DFT results

We ran ωB97X-D3(BJ) on gaseous TiCl4(thf)⁻ (doublet, anion of: tetrachloro(tetrahydrofuran)titanium) and found that its shortest centre–ligand Ti–Cl bond distance is 2.313 Å, its max. central atom-ligand distance d(Ti-Cl) is 2.336 Å, its R_Ti–O is 2.251 Å, its smallest Cl–Ti–Cl bond angle is 95 deg, its maximum Cl-Ti-Cl angle is 121 deg and its narrowest Cl–Ti–O angle is 81 deg.